First-principles data

## Rb2SnP2 (Ibam, #72)
HSE results
calculated least direct gap: 2.37 eV
calculated band gap with spin-orbit coupling: 2.08 eV
calculated least direct gap with spin-orbit coupling: 2.37 eV

## CsCeMo2O8 (P-3m1, #164)
HSE results
calculated least direct gap: 2.98 eV

## CaEu(OH)2Cl2 (P3m1)
r²SCAN results
calculated least direct gap: 1.03 eV

## (H3O)BF4 (P-1, #2)
HSE results
calculated least direct gap: 10.46 eV
calculated band gap with spin-orbit coupling: 10.40 eV

## iron monoselenide (FeSe) (P2/c, #13)
HSE results
calculated least direct gap: 1.19 eV

## CeEu2TaO6 (P2_1/c, #14)
HSE results
calculated least direct gap: 2.15 eV

## ZnSnP2O7 (P-1, #2)
HSE results
calculated least direct gap: 4.34 eV
calculated band gap with spin-orbit coupling: 4.25 eV
calculated least direct gap with spin-orbit coupling: 4.32 eV

## C11H12ClNO3 (P-1, #2)
HSE results
calculated least direct gap: 3.61 eV
calculated band gap with spin-orbit coupling: 3.55 eV

## CsTlCo2Cl8 (P-1, #2)
r2SCAN+U+rVV10 results
calculated least direct gap: 1.20 eV
calculated band gap with spin-orbit coupling: 1.15 eV

## RaCmF5 (C2/c, #15)
HSE results
calculated least direct gap: 6.92 eV
calculated band gap with spin-orbit coupling: 6.05 eV

## BaAg2MgF6 (P21/c)
HSE results
calculated least direct gap: 4.27 eV
calculated band gap with spin-orbit coupling: 4.09 eV

## RbNb3O6(TeO3)2 (Pbcm)
HSE results
calculated least direct gap: 3.94 eV
calculated band gap with spin-orbit coupling: 3.85 eV
calculated least direct gap with spin-orbit coupling: 3.94 eV

## NaH2AsO4·H2O (P2_12_12_1, #19)
HSE results
calculated least direct gap: 6.17 eV
calculated band gap with spin-orbit coupling: 6.13 eV

## C4H8Cl4O2Te (Cmcm, #63)
HSE results
calculated least direct gap: 3.77 eV
calculated band gap with spin-orbit coupling: 3.52 eV
calculated least direct gap with spin-orbit coupling: 3.56 eV

## MgCdTe2 (R3m)
HSE results
calculated least direct gap: 2.22 eV
calculated band gap with spin-orbit coupling: 1.92 eV
calculated least direct gap with spin-orbit coupling: 1.92 eV

## Ba6Sb3As (P2_1/c, #14)
HSE results
calculated least direct gap: 1.36 eV
calculated band gap with spin-orbit coupling: 1.27 eV
calculated least direct gap with spin-orbit coupling: 1.27 eV

## K3AsO3S (R3c)
r²SCAN results
calculated least direct gap: 3.94 eV

## Fe2Cr(PO4)3 (R-3c, #167)
HSE results
calculated least direct gap: 4.05 eV

## CsRbNaBP2 (C2/m, #12)
r2SCAN+rVV10 results
calculated least direct gap: 2.22 eV

## SrAl2(SeO3)4 (P-1)
HSE results
calculated least direct gap: 5.73 eV
calculated band gap with spin-orbit coupling: 5.65 eV

## Mg3ZnO4 (Cmmm, #65)
HSE results
calculated least direct gap: 5.34 eV
calculated band gap with spin-orbit coupling: 5.29 eV

## CsRb2LaBr6 (P21/c)
r2SCAN+rVV10 results
calculated least direct gap: 4.57 eV

## CaPaCl6 (R-3, #148)
HSE results
calculated least direct gap: 3.35 eV

## BaSi7P10 (P1, #1)
GW (G0W0 from r2SCAN) results
calculated least direct gap: 1.62 eV
quasiparticle weight at valence top: 0.75
quasiparticle weight at conduction bottom: 0.79
calculated band gap with spin-orbit coupling: 1.51 eV
calculated least direct gap with spin-orbit coupling: 1.62 eV